Relaxed structures from a DFT study of an ordered monolayer of the phosphonic acid C11H25O4P (R-PO(OH)2 → RPO3H* + H*, R = 11-hydroxyundecyl, H* on a surface anion) on bare GaN(10-10)

They can include metastable forms, forms that only their symmetry keeps from distorting, and reference structures, such as a clean host or a free molecule. Many lattices were held, and may come from another functional. Learned potentials proposed many of the starting structures, and made any amorphous part.

A slab (22 C, 24 Ga, 50 H, 24 N, 8 O and 2 P atoms), relaxed in rev-vdW-DF2 with the first 24 atoms held:
130
Lattice="-8.053 1.5158 0 -0.3234 -6.0632 0 0 0 48" pbc="T T F"
N -2.652 -5.104 1
N -7.912 -2.072 1
N -5.12 -0.557 1
Ga -7.057 -3.647 1.248
Ga -4.265 -2.131 1.248
Ga -1.473 -0.616 1.248
Ga -1.551 -3.802 1.797
Ga -6.812 -0.77 1.797
Ga -4.02 0.746 1.797
N -5.271 -3.609 1.881
N -2.479 -2.093 1.881
N -7.74 0.939 1.881
N -1.259 -4.341 3.729
N -6.519 -1.309 3.729
N -3.727 0.207 3.729
Ga -0.334 -6.043 3.779
Ga -5.595 -3.012 3.779
Ga -2.803 -1.496 3.779
Ga -2.953 -4.549 4.622
N -6.677 -4.348 4.649
N -3.885 -2.832 4.649
Ga -8.214 -1.517 4.622
N -1.093 -1.316 4.649
Ga -5.422 -0.001 4.622
N -2.661 -5.098 6.486
Ga -6.986 -3.784 6.508
Ga -4.191 -2.262 6.513
N -7.912 -2.066 6.488
Ga -1.404 -0.748 6.509
N -5.121 -0.547 6.504
Ga -4.347 -5.3 7.438
Ga -1.563 -3.783 7.404
N -5.283 -3.584 7.434
Ga -6.82 -0.758 7.432
N -7.756 0.957 7.434
N -2.494 -2.058 7.457
N -1.269 -4.351 9.23
Ga -0.338 -6.056 9.277
Ga -5.604 -3.022 9.277
Ga -2.8 -1.483 9.313
N -6.519 -1.313 9.293
N -3.711 0.225 9.312
N -6.676 -4.381 10.137
Ga -2.951 -4.499 10.2
Ga -0.166 -3.067 10.185
N -3.903 -2.82 10.163
N -1.076 -1.348 10.196
Ga -5.412 -0.01 10.237
H -6.757 -4.071 11.125
H -4.107 -2.576 11.15
H -1.127 -1.027 11.187
O -8.045 -2.335 11.863
O -5.058 -0.67 11.945
O -2.453 -4.602 11.983
O -5.311 -4.287 12.645
P -1.05 -4.697 12.667
O -0.33 -0.097 12.77
P -5.135 0.369 13.154
H -7.266 0.65 13.503
H -2.942 -0.266 13.811
O -6.498 0.113 13.92
H -1.265 -2.768 13.968
C -1.19 -3.837 14.24
C -3.89 -0.136 14.361
H -7.119 -2.684 14.581
H -4.268 -2.269 14.588
H -2.142 -4.125 14.715
H -4.087 -5.311 15.009
C -8.048 -2.586 15.172
C -4.194 -1.367 15.225
H -0.105 -0.15 15.422
H -5.18 -1.245 15.709
H -7.898 -1.698 15.811
H -2.123 -1.643 15.807
C -8.256 -3.819 16.051
H -6.159 -4.277 16.283
C -3.112 -1.548 16.295
H -3.442 -3.665 16.625
H -1.093 -5.179 16.691
C -7.047 -4.126 16.928
H -3.051 -0.623 16.904
C -3.331 -2.74 17.226
H -7.08 -0.178 17.172
H -6.82 -3.245 17.562
H -1.234 -3.02 17.679
H -4.29 -2.619 17.767
C -6.926 0.711 17.815
C -2.19 -2.927 18.228
H -4.83 0.316 18.183
H -7.859 0.829 18.4
H -2.526 -5.044 18.526
H -2.091 -2.011 18.845
C -5.762 0.454 18.768
C -2.367 -4.137 19.144
H -6.113 -1.662 19.064
H -5.919 -4.707 19.39
H -0.258 -4.508 19.482
H -3.292 -4.019 19.742
C -5.969 -0.754 19.682
C -1.18 -4.377 20.08
H -3.867 -1.07 20.053
H -6.907 -0.627 20.256
H -1.222 -0.421 20.349
C -4.801 -0.971 20.641
H -1.01 -3.473 20.698
H -5.099 -3.094 20.943
C -1.385 -5.59 20.984
H -4.668 -0.061 21.26
H -7.352 -4.503 21.392
H -2.327 -5.468 21.554
C -4.942 -2.186 21.559
H -2.815 -2.461 21.768
C -8.293 -4.367 21.958
H -0.377 -1.922 22.081
H -5.842 -2.086 22.195
C -3.698 -2.369 22.43
H -8.116 -3.502 22.628
H -4.021 -4.489 22.768
C -0.22 -1.076 22.775
H -3.533 -1.464 23.044
C -3.744 -3.583 23.348
H -1.173 -0.937 23.319
H -6.219 -0.069 23.271
H -1.801 -3.937 23.37
C -7.199 0.025 23.769
O -2.499 -3.797 24.04
H -4.502 -3.452 24.136
O -7.47 -1.277 24.323
H -7.091 0.78 24.572
H -0.283 -2.758 24.777

A slab (22 C, 24 Ga, 50 H, 24 N, 8 O and 2 P atoms), relaxed in rev-vdW-DF2 with the first 24 atoms held:
130
Lattice="8.3763 4.5474 0 -2.4687 4.5474 0 0 0 48" pbc="T T F"
N 0.464 2.475 1
N 3.256 3.991 1
N 6.048 5.507 1
Ga 1.319 0.9 1.248
Ga 4.111 2.416 1.248
Ga 6.903 3.932 1.248
Ga -1.228 2.262 1.797
Ga 1.564 3.777 1.797
Ga 4.356 5.293 1.797
N -2.155 3.97 1.881
N 0.637 5.486 1.881
N 3.429 7.002 1.881
N -0.935 1.723 3.729
N 1.857 3.239 3.729
N 4.649 4.754 3.729
Ga -0.011 0.02 3.779
Ga 2.781 1.536 3.779
Ga 5.573 3.052 3.779
Ga 0.163 3.03 4.622
Ga 2.955 4.546 4.622
N -0.769 4.747 4.649
Ga 5.747 6.062 4.622
N 2.023 6.263 4.649
N 4.815 7.778 4.649
Ga 1.384 0.761 6.508
Ga 4.19 2.284 6.507
N 0.45 2.474 6.485
Ga 6.976 3.797 6.516
N 3.263 4.001 6.489
N 6.045 5.516 6.505
Ga -1.234 2.28 7.442
Ga 1.555 3.786 7.396
Ga 4.349 5.307 7.44
N 0.628 5.504 7.405
N 3.416 7.029 7.455
N 6.201 8.544 7.455
Ga 2.785 1.517 9.246
N 1.86 3.218 9.224
Ga -0.013 0.024 9.309
N -0.929 1.731 9.311
Ga 5.57 3.045 9.307
N 4.65 4.752 9.311
N -0.764 4.727 10.132
N 2.029 6.233 10.143
Ga 0.19 3.05 10.211
Ga 2.93 4.525 10.187
Ga 5.749 6.068 10.224
N 4.818 7.766 10.197
H -0.737 5.074 11.124
H 1.781 6.432 11.133
H 4.629 8.039 11.179
O 2.989 3.923 11.928
O 6.219 5.503 11.937
O 0.615 2.893 12.02
O 0.194 5.98 12.361
P 2.088 2.809 12.594
O 4.257 6.709 13.107
P 5.489 5.864 13.289
H 5.749 3.68 13.652
H -1.308 3.025 13.754
O 5.213 4.454 13.989
H 2.412 5.329 14.058
C 2.088 3.211 14.347
C 6.694 6.709 14.334
H 7.557 6.033 14.484
H 3.1 2.894 14.652
H 0.806 4.935 14.669
H 1.379 2.526 14.847
C 1.872 4.671 14.758
H 5.147 7.705 15.479
C 6.097 7.171 15.671
H -1.034 4.38 15.75
H 2.689 7.042 15.916
H 3.461 4.648 16.208
C 2.389 4.917 16.178
H 5.838 6.294 16.294
C -1.332 3.555 16.428
H 3.615 2.073 16.669
H -0.395 3.018 16.68
C 2.22 6.359 16.651
H 1.88 4.235 16.891
H 7.931 4.619 17.447
H 1.663 1.44 17.587
C -1.938 4.154 17.696
H 5.571 4.205 17.8
H 3.896 6.375 18.021
C 2.817 6.62 18.034
C -1.033 5.206 18.339
H 6.216 7.898 18.425
C 5.095 3.51 18.52
H 4.018 3.759 18.511
H -0.059 4.747 18.602
H 2.357 5.926 18.766
H -0.161 1.741 19.315
H 1.89 3.194 19.358
C 0.832 1.322 19.575
H 5.924 5.891 19.724
C 5.659 3.756 19.919
H 4.271 8.071 19.928
C 1.707 2.438 20.147
H 0.645 0.56 20.357
H 2.703 2.03 20.412
C 5.441 5.181 20.426
H 4.361 5.419 20.396
H 5.19 3.042 20.625
H 0.079 3.492 21.093
H 2.074 5.019 21.086
C 1.086 3.12 21.364
H 6.287 7.555 21.558
C 5.979 5.429 21.836
C 1.911 4.289 21.903
H 7.05 5.163 21.884
H 0.925 2.37 22.163
H 2.921 3.938 22.193
C 5.791 6.88 22.281
H 4.721 7.147 22.273
H 5.472 4.753 22.552
H 2.247 6.88 22.709
H 0.224 5.32 22.78
C 1.24 4.999 23.081
C 2.027 6.21 23.566
H -0.955 2.312 23.704
C 6.357 7.162 23.66
O -2.156 4.031 23.909
H 1.094 4.3 23.927
H 2.995 5.902 23.996
H 2.978 2.708 24.263
H 5.808 6.579 24.425
O 3.831 2.388 24.612
H -1.831 4.219 24.809

A slab (22 C, 24 Ga, 50 H, 24 N, 8 O and 2 P atoms), relaxed in rev-vdW-DF2 with the first 24 atoms held:
130
Lattice="8.3763 4.5474 0 -2.4687 4.5474 0 0 0 48" pbc="T T F"
N 0.464 2.475 1
N 3.256 3.991 1
N 6.048 5.507 1
Ga 1.319 0.9 1.248
Ga 4.111 2.416 1.248
Ga 6.903 3.932 1.248
Ga -1.228 2.262 1.797
Ga 1.564 3.777 1.797
Ga 4.356 5.293 1.797
N -2.155 3.97 1.881
N 0.637 5.486 1.881
N 3.429 7.002 1.881
N -0.935 1.723 3.729
N 1.857 3.239 3.729
N 4.649 4.754 3.729
Ga -0.011 0.02 3.779
Ga 2.781 1.536 3.779
Ga 5.573 3.052 3.779
Ga 0.163 3.03 4.622
Ga 2.955 4.546 4.622
N -0.769 4.747 4.649
Ga 5.747 6.062 4.622
N 2.023 6.263 4.649
N 4.815 7.778 4.649
Ga 1.386 0.761 6.509
Ga 4.19 2.285 6.51
N 0.451 2.473 6.487
Ga 6.978 3.797 6.519
N 3.261 4 6.482
N 6.048 5.516 6.502
Ga -1.233 2.275 7.445
Ga 1.557 3.788 7.391
Ga 4.347 5.31 7.427
N 0.625 5.504 7.418
N -2.168 3.995 7.461
N 3.415 7.031 7.456
N 1.863 3.224 9.218
Ga -0.002 0.013 9.317
Ga 2.786 1.521 9.26
N -0.926 1.721 9.316
Ga 5.574 3.056 9.314
N 4.643 4.755 9.283
Ga 0.195 3.034 10.208
Ga 2.93 4.537 10.159
N -0.747 4.722 10.175
Ga 5.744 6.057 10.223
N 2.027 6.247 10.152
N 4.821 7.765 10.197
H -0.835 5.029 11.162
H 1.783 6.425 11.154
H 4.701 8.07 11.183
O 0.776 2.596 11.901
O 5.953 5.322 11.914
O 2.932 4.044 11.965
P 2.151 2.823 12.642
O 0.526 6.126 12.608
H 3.56 5.305 12.924
O 6.012 7.629 13.074
P 5.579 6.204 13.184
O 3.974 6.146 13.277
H 1.008 4.284 14.053
H 7.233 4.894 14.227
C 1.67 3.425 14.259
H 0.563 1.556 14.363
H 5.18 3.412 14.356
C 6.265 5.289 14.583
H 2.562 3.803 14.786
C 0.973 2.309 15.057
C 5.431 4.134 15.153
H 6.477 6.035 15.369
H 0.35 5.837 15.534
H 0.104 2.73 15.587
H 4.483 4.525 15.565
H 4.711 7.619 15.83
H -1.496 4.219 15.946
C 1.897 1.615 16.051
H 2.773 6.041 16.138
C 6.221 3.42 16.255
C -1.24 4.968 16.721
H 2.22 2.343 16.822
C 3.035 6.789 16.911
H 6.493 4.156 17.039
H 0.264 0.737 17.162
H 4.543 2.58 17.345
H 0.597 4.033 17.382
H 4.851 5.811 17.57
H -1.271 2.357 17.67
C -0.383 4.323 17.806
H 2.964 4.183 17.941
C 3.886 6.139 18.004
C -1.04 3.108 18.451
H -0.157 5.075 18.589
C 3.219 4.952 18.697
H 4.147 6.902 18.764
H 6.358 7.948 18.878
H 0.799 2.182 19.109
H 2.255 5.273 19.135
H 5.058 4.016 19.346
H 7.332 5.038 19.39
C -0.182 2.464 19.536
H 3.212 2.351 19.7
C 4.09 4.325 19.785
C 7.545 5.788 20.177
H 0.037 3.216 20.32
C 3.441 3.12 20.464
H 4.338 5.087 20.55
H 6.562 6.064 20.601
H -1.457 4.875 20.845
H 2.461 3.416 20.884
H 2.824 6.783 21.133
H 5.048 7.726 21.077
C 0.025 0.598 21.266
H 1.035 5.047 21.418
C 4.308 2.502 21.559
C 5.275 8.456 21.877
H 0.223 1.34 22.064
C 1.22 5.809 22.201
H 4.513 3.261 22.339
H 6.781 4.201 22.334
H -1.235 2.994 22.495
H 2.703 1.494 22.644
H 3.128 5.032 22.878
C 6.151 7.772 22.918
H 1.563 3.318 23.161
C 2.11 5.208 23.282
O 5.619 6.499 23.34
H -2.059 3.886 23.789
H 4.803 6.664 23.848
O 1.574 4.006 23.853
H 2.203 5.911 24.127

A slab (22 C, 24 Ga, 50 H, 24 N, 8 O and 2 P atoms), relaxed in rev-vdW-DF2 with the first 24 atoms held:
130
Lattice="-8.053 1.5158 0 -0.3234 -6.0632 0 0 0 48" pbc="T T F"
N -2.652 -5.104 1
N -7.912 -2.072 1
N -5.12 -0.557 1
Ga -7.057 -3.647 1.248
Ga -4.265 -2.131 1.248
Ga -1.473 -0.616 1.248
Ga -1.551 -3.802 1.797
Ga -6.812 -0.77 1.797
Ga -4.02 0.746 1.797
N -5.271 -3.609 1.881
N -2.479 -2.093 1.881
N -7.74 0.939 1.881
N -1.259 -4.341 3.729
N -6.519 -1.309 3.729
N -3.727 0.207 3.729
Ga -0.334 -6.043 3.779
Ga -5.595 -3.012 3.779
Ga -2.803 -1.496 3.779
Ga -2.953 -4.549 4.622
N -6.677 -4.348 4.649
N -3.885 -2.832 4.649
Ga -8.214 -1.517 4.622
N -1.093 -1.316 4.649
Ga -5.422 -0.001 4.622
N -2.657 -5.099 6.489
Ga -6.985 -3.781 6.512
Ga -4.196 -2.266 6.507
N -7.921 -2.068 6.489
Ga -1.4 -0.746 6.508
N -5.12 -0.546 6.499
Ga -1.572 -3.788 7.43
N -5.28 -3.593 7.441
N -2.496 -2.064 7.424
Ga -6.824 -0.755 7.411
N -7.753 0.968 7.445
Ga -4.334 -5.308 7.452
Ga -0.366 -6.011 9.282
N -1.305 -4.328 9.276
Ga -5.572 -3.029 9.282
Ga -2.804 -1.515 9.27
N -6.522 -1.331 9.257
N -3.714 0.197 9.316
Ga -0.168 -3.029 10.148
N -1.082 -1.331 10.135
N -6.682 -4.367 10.168
N -3.86 -2.856 10.171
Ga -5.441 -0.023 10.19
Ga -2.993 -4.592 10.425
H -6.794 -4.06 11.146
H -4.051 -2.493 11.12
H -1.286 -1.045 11.108
O -1.66 -5.048 11.842
O -5.34 -0.799 11.909
O -7.918 -1.804 12.011
O -4.193 -4.877 12.068
O -2.922 -1.199 12.541
P -4.092 -0.22 12.678
P -0.917 -4.131 12.817
H -2.322 -2.366 13.19
H -7.562 -4.399 13.44
O -1.837 -3.182 13.654
C -8.157 -3.671 14.026
H -1.562 -0.31 14.305
C -4.534 -0.075 14.42
H -5.384 0.62 14.522
H -7.444 -3.063 14.607
H -5.798 -1.816 14.561
H -4.08 -2.179 14.689
C -0.777 0.139 14.934
H -3.672 0.387 14.934
C -4.853 -1.456 15.006
H -7.714 -0.186 15.075
H -1.594 -5.192 15.6
C -0.127 -0.97 15.764
H -1.948 -2.095 16.025
H -7.36 0.962 16.381
C -4.942 -1.485 16.529
H -4.383 -3.566 16.634
H -6.127 -3.293 16.636
H -8.088 -2.041 16.748
C -1.133 -1.699 16.658
H -5.746 -0.816 16.883
C -5.172 -2.904 17.044
H -4.002 -1.088 16.958
H -1.596 -0.975 17.359
C -0.513 -2.848 17.453
H -2.325 -4.009 17.706
H -7.745 -0.942 18.087
C -1.503 -3.61 18.334
H -0.379 -5.452 18.385
H -4.616 -5.103 18.601
H -6.36 -4.842 18.642
C -5.193 -3.022 18.564
C -5.401 -4.457 19.041
H -1.978 -2.907 19.046
H -4.241 -2.633 18.974
H -5.985 -2.371 18.977
C -0.846 -4.753 19.106
H -2.299 0.11 19.429
H -8.063 -2.832 19.71
C -1.788 -5.533 20.024
H -0.301 -1.291 20.032
H -4.458 -0.609 20.517
C -5.383 -4.605 20.559
H -6.198 -0.383 20.672
H -2.249 -4.845 20.758
C -0.753 -0.6 20.771
H -4.425 -4.211 20.951
H -6.171 -3.971 21.008
C -5.224 0.012 21.019
H -2.531 -1.782 21.158
H -7.963 1.34 21.349
H -0.586 -3.263 21.62
C -1.663 -1.385 21.716
H -4.428 -2.205 22.268
C -0.935 -2.546 22.382
H -2.062 -0.707 22.492
C -5.096 -0.178 22.53
H -6.124 -2.091 22.742
C -5.125 -1.654 22.925
H -8.097 -0.667 22.925
H -4.142 0.271 22.865
H -5.886 0.39 23.059
O -1.78 -3.307 23.279
H -3.813 -3.615 23.961
H -1.709 -2.919 24.17
C -4.706 -1.925 24.364
O -4.49 -3.323 24.606
H -3.791 -1.341 24.598
H -5.482 -1.61 25.08

A slab (11 C, 16 Ga, 25 H, 16 N, 4 O and 1 P atoms), relaxed in rev-vdW-DF2 with the first 16 atoms held:
73
Lattice="5.5842 3.0316 0 -2.4687 4.5474 0 0 0 48" pbc="T T F"
N 0.464 2.475 1
N 3.256 3.991 1
Ga 1.319 0.9 1.248
Ga 4.111 2.416 1.248
Ga -1.228 2.262 1.797
Ga 1.564 3.777 1.797
N -2.155 3.97 1.881
N 0.637 5.486 1.881
N -0.935 1.723 3.729
N 1.857 3.239 3.729
Ga -0.011 0.02 3.779
Ga 2.781 1.536 3.779
Ga 0.163 3.03 4.622
Ga 2.955 4.546 4.622
N -0.769 4.747 4.649
N 2.023 6.263 4.649
Ga 1.384 0.761 6.511
Ga 4.192 2.286 6.511
N 0.449 2.473 6.492
N 3.264 4.002 6.492
Ga 1.557 3.787 7.396
N 0.626 5.505 7.412
Ga -1.237 2.277 7.451
N -2.171 3.999 7.469
Ga 2.787 1.523 9.249
N 1.862 3.224 9.224
Ga -0.011 0.02 9.331
N -0.937 1.724 9.332
Ga 0.191 3.044 10.204
Ga 2.925 4.529 10.199
N -0.75 4.734 10.165
N 2.022 6.24 10.162
H -0.763 5.063 11.154
H 1.752 6.425 11.153
O 0.655 2.71 11.963
O 2.936 3.969 11.959
O 0.346 6.041 12.541
P 2.088 2.813 12.632
H 0.99 4.193 14.175
C 1.753 3.404 14.299
H 4.565 2.617 14.431
H 3.389 4.804 14.486
H 1.292 2.561 14.843
C 2.968 3.955 15.055
C 4.077 2.948 15.366
H -1.254 3.83 15.747
H 3.638 2.037 15.818
H -0.076 1.448 15.871
H 2.598 4.379 16.007
C 5.112 3.548 16.318
C -1.778 4.14 16.672
H 3.411 6.241 17.122
H 0.873 3.456 17.189
H -0.335 5.675 17.159
H 4.606 3.866 17.251
C -0.78 4.78 17.637
C 0.336 3.835 18.079
H -1.315 5.157 18.529
H 1.78 5.373 18.54
H -0.103 2.943 18.564
H 2.921 3.093 18.578
C 1.336 4.486 19.033
C 2.452 3.541 19.475
H 3.949 5.087 19.738
H 5.058 2.809 19.766
H 0.8 4.869 19.923
H 2.011 2.701 20.044
C 3.53 4.236 20.308
C 4.671 3.307 20.677
H 3.092 4.659 21.23
O 0.127 1.053 21.3
H 4.315 2.514 21.363
H -1.645 4.992 21.607

A slab (11 C, 16 Ga, 25 H, 16 N, 4 O and 1 P atoms), relaxed in rev-vdW-DF2 with the first 16 atoms held:
73
Lattice="5.5842 3.0316 0 -2.4687 4.5474 0 0 0 48" pbc="T T F"
N 0.464 2.475 1
N 3.256 3.991 1
Ga 1.319 0.9 1.248
Ga 4.111 2.416 1.248
Ga -1.228 2.262 1.797
Ga 1.564 3.777 1.797
N -2.155 3.97 1.881
N 0.637 5.486 1.881
N -0.935 1.723 3.729
N 1.857 3.239 3.729
Ga -0.011 0.02 3.779
Ga 2.781 1.536 3.779
Ga 0.163 3.03 4.622
Ga 2.955 4.546 4.622
N -0.769 4.747 4.649
N 2.023 6.263 4.649
Ga 1.401 0.769 6.512
Ga 4.177 2.276 6.512
N 0.473 2.487 6.491
N 3.242 3.99 6.492
Ga -1.233 2.272 7.397
N -2.165 3.989 7.413
Ga 1.556 3.792 7.452
N 0.622 5.514 7.469
N -0.926 1.709 9.225
Ga -0.003 0.007 9.252
Ga 2.782 1.535 9.332
N 1.856 3.239 9.333
Ga 0.135 3.011 10.207
Ga 2.985 4.56 10.201
N -0.768 4.722 10.166
N 2.043 6.25 10.164
H -1.035 4.913 11.156
H 2.033 6.575 11.155
O 0.16 2.44 11.965
O 3.445 4.246 11.961
O 3.118 7.548 12.548
P 4.875 4.329 12.639
H -1.272 2.977 14.171
C -1.027 1.908 14.302
H 3.702 2.153 14.462
H 2.493 4.326 14.487
H -0.07 1.839 14.849
C 3.432 4.227 15.061
C 3.676 2.753 15.391
H 0.273 4.672 15.796
H 1.608 2.377 15.87
H 4.674 2.635 15.857
H 3.272 4.779 16.005
C 2.599 2.217 16.335
C 0.278 5.293 16.713
H 0.666 0.383 17.175
H -0.622 2.702 17.226
H 1.267 5.132 17.183
H 2.59 2.828 17.259
C -0.816 4.812 17.665
C -0.646 3.362 18.114
H 1.62 0.919 18.557
H 0.338 3.239 18.604
H 4.104 3.829 18.609
H 2.857 6.046 18.573
C 3.842 5.924 19.067
C 4.01 4.47 19.507
H 1.895 4.076 19.797
H 3.141 1.874 19.868
H -1.761 3.55 19.957
H -0.624 1.33 20.062
C 2.842 3.963 20.356
C 2.997 2.505 20.76
H 2.745 4.588 21.266
O 1.83 1.969 21.413
H 3.891 2.379 21.402
H 1.554 2.601 22.103

A slab (11 C, 16 Ga, 25 H, 16 N, 4 O and 1 P atoms), relaxed in rev-vdW-DF2 with the first 16 atoms held:
73
Lattice="0.3234 6.0632 0 -5.2608 3.0316 0 0 0 48" pbc="T T F"
N -4.797 5.507 1
N -2.005 7.022 1
Ga -3.942 3.932 1.248
Ga -1.15 5.448 1.248
Ga -1.228 2.262 1.797
Ga -3.697 6.809 1.797
N -2.155 3.97 1.881
N -4.624 8.518 1.881
N -0.935 1.723 3.729
N -3.404 6.27 3.729
Ga -0.011 0.02 3.779
Ga -2.48 4.567 3.779
N -3.561 3.231 4.649
N -0.769 4.747 4.649
Ga -5.098 6.062 4.622
Ga -2.306 7.578 4.622
Ga -3.867 3.799 6.512
Ga -1.078 5.311 6.511
N -4.797 5.515 6.493
N -2.013 7.024 6.488
Ga -1.243 2.28 7.405
Ga -3.697 6.816 7.44
N -4.631 8.531 7.428
N -2.173 4.004 7.456
N -0.939 1.708 9.227
Ga -0.006 0.008 9.264
Ga -2.477 4.564 9.321
N -3.396 6.269 9.323
Ga -2.604 1.524 10.22
Ga 0.141 3.011 10.183
N -3.56 3.207 10.165
N -0.751 4.728 10.169
H -3.798 3.421 11.154
H -0.77 5.041 11.164
O -5.065 5.401 11.904
O -2.137 1.255 11.992
P -0.694 1.29 12.65
O 0.284 5.997 12.605
H -4.78 6.636 13.92
C -0.921 2.005 14.301
H -1.848 2.605 14.257
C -4.999 5.919 14.728
H -4.089 5.3 14.847
H -1.102 1.177 15.009
H -4.022 8.36 15.389
H -0.961 4.228 15.898
C -0.003 3.681 16.007
C -4.144 7.717 16.282
H -3.184 7.174 16.4
H -0.132 3.003 16.874
H -3.475 4.189 16.867
H -0.08 6.105 17.396
C -4.382 8.593 17.511
H -2.617 2.99 17.838
C -3.578 3.533 17.755
H -2.512 6.021 18.354
H -4.505 7.953 18.407
H -4.73 4.959 18.906
C -3.781 4.397 18.999
C -2.633 5.373 19.245
H -1.688 4.808 19.351
H -1.988 1.855 19.72
H -3.9 3.741 19.883
H -3.8 6.775 20.415
C -2.824 6.254 20.481
C -2.033 1.227 20.629
H -1.059 0.705 20.702
H -2.856 5.61 21.382
C -2.204 2.14 21.835
H -3.192 2.63 21.809
H -0.355 2.837 21.849
O -1.252 3.221 21.857
H -2.15 1.555 22.774

A slab (22 C, 40 Ga, 50 H, 40 N, 8 O and 2 P atoms), relaxed in rev-vdW-DF2 with the first 40 atoms held:
162
Lattice="-13.6372 -1.5158 0 -0.3234 -6.0632 0 0 0 48" pbc="T T F"
N -5.444 -6.62 1
N -13.497 -5.104 1
N -2.652 -5.104 1
N -10.705 -3.588 1
N -7.912 -2.072 1
Ga -12.642 -6.679 1.248
Ga -9.85 -5.163 1.248
Ga -7.057 -3.647 1.248
Ga -4.265 -2.131 1.248
Ga -1.473 -0.616 1.248
Ga -4.343 -5.317 1.797
Ga -12.396 -3.802 1.797
Ga -1.551 -3.802 1.797
Ga -9.604 -2.286 1.797
Ga -6.812 -0.77 1.797
N -10.855 -6.64 1.881
N -8.063 -5.125 1.881
N -5.271 -3.609 1.881
N -13.324 -2.093 1.881
N -2.479 -2.093 1.881
N -4.051 -5.856 3.729
N -12.104 -4.341 3.729
N -1.259 -4.341 3.729
N -9.312 -2.825 3.729
N -6.519 -1.309 3.729
Ga -11.179 -6.043 3.779
Ga -0.334 -6.043 3.779
Ga -8.387 -4.527 3.779
Ga -5.595 -3.012 3.779
Ga -2.803 -1.496 3.779
N -12.261 -7.38 4.649
Ga -5.745 -6.065 4.622
N -9.469 -5.864 4.649
Ga -2.953 -4.549 4.622
N -6.677 -4.348 4.649
Ga -11.006 -3.033 4.622
Ga -0.161 -3.033 4.622
N -3.885 -2.832 4.649
Ga -8.214 -1.517 4.622
N -1.093 -1.316 4.649
Ga -12.563 -6.817 6.507
N -5.453 -6.609 6.514
Ga -9.778 -5.297 6.513
N -13.491 -5.098 6.492
N -2.655 -5.102 6.489
Ga -6.985 -3.794 6.521
N -10.713 -3.583 6.493
Ga -4.197 -2.26 6.512
N -7.911 -2.072 6.49
Ga -1.399 -0.754 6.505
Ga -7.166 -6.823 7.436
N -10.875 -6.612 7.448
Ga -4.351 -5.284 7.415
N -8.089 -5.109 7.435
Ga -12.394 -3.799 7.441
Ga -1.555 -3.784 7.399
N -5.276 -3.571 7.438
Ga -9.61 -2.27 7.418
N -13.331 -2.083 7.422
N -2.492 -2.065 7.443
N -1.247 -4.355 9.227
N -9.307 -2.818 9.241
Ga -11.17 -6.058 9.303
N -4.031 -5.865 9.31
Ga -8.356 -4.514 9.318
N -12.099 -4.352 9.327
Ga -5.638 -3.054 9.325
Ga -2.796 -1.507 9.291
N -6.54 -1.336 9.338
Ga 0 -0.001 9.253
Ga -5.819 -5.952 10.012
N -9.46 -5.871 10.177
Ga -2.921 -4.535 10.18
N -6.683 -4.356 10.175
Ga -0.175 -3.051 10.198
Ga -10.967 -3.046 10.226
N -3.887 -2.851 10.152
N -11.935 -1.355 10.165
N -1.079 -1.335 10.16
Ga -8.25 -1.546 10.269
H -12.52 -7.187 11.142
H -9.614 -5.518 11.138
H -4.028 -2.605 11.142
H -1.101 -1.01 11.151
O -10.365 -3.547 11.905
O -13.819 -5.153 11.955
O -2.507 -4.799 11.962
O -8.265 -2.042 12.046
H -4.705 -0.621 12.072
H -11.051 -6.77 12.459
H -2.672 -2.099 12.49
P -1.074 -4.746 12.648
O -0.104 -0.041 12.593
H -6.655 -4.959 12.835
P -9.455 -2.673 12.906
C -5.007 -0.609 13.164
H -4.999 -4.568 13.297
H -5.811 -1.363 13.256
C -10.527 -1.287 13.378
C -5.832 -5.266 13.504
H -3.76 -3.101 13.475
C -3.045 -2.261 13.519
H -11.498 -1.718 13.681
H -3.396 -6.219 14.002
O -8.955 -3.479 14.046
C -3.774 -1.007 13.989
H -9.244 -6.156 14.246
H -1.005 -1.962 14.173
H -10.832 -5.436 14.335
C -1.374 -4.103 14.31
C -10.303 -6.396 14.448
C -1.847 -2.637 14.405
H -6.635 -2.974 14.684
H -2.105 -4.783 14.782
H -0.426 -4.232 14.863
H -7.343 -5.397 15.044
C -6.288 -5.085 14.956
H -4.099 -1.165 15.034
C -6.151 -3.638 15.422
H -5.073 -3.376 15.455
H -2.12 -2.459 15.461
H -5.706 -5.728 15.639
C -10.466 -6.917 15.876
H -11.527 -7.183 16.043
H -10.709 -4.108 15.951
H -9.576 -1.794 15.99
H -13.083 -3.073 16.217
H -6.985 -1.246 16.616
H -7.854 -3.556 16.735
H -1.724 -0.38 16.708
H -8.938 -5.688 16.764
H -12.765 -5.439 16.803
C -6.762 -3.386 16.798
C -10.009 -5.906 16.939
C -10.769 -4.574 16.95
H -5.407 -1.757 17.249
H -4.169 -5.128 17.329
C -12.969 -3.339 17.288
C -6.493 -1.967 17.293
C -12.229 -4.675 17.398
H -6.35 -4.105 17.529
H -10.249 -3.872 17.63
H -1.319 -2.642 17.611
H -12.34 -2.542 17.729
C -1.446 -0.482 17.777
H -10.085 -6.375 17.939
H -1.082 -5.705 17.992
C -0.696 -1.801 17.976
C -3.771 -5.105 18.37
H -12.264 -5.031 18.446
H -3.07 -4.252 18.426
H -3.368 -1.203 18.501
H -7.697 -5.864 18.589
C -6.971 -1.734 18.717
C -2.693 -0.339 18.652
H -8.037 -2.014 18.821
O -7.114 -6.424 19.137
H -0.556 -1.98 19.059
H -5.504 -5.513 19.261
O -4.802 -4.818 19.308
H -6.389 -2.342 19.427
H -2.404 -0.349 19.718
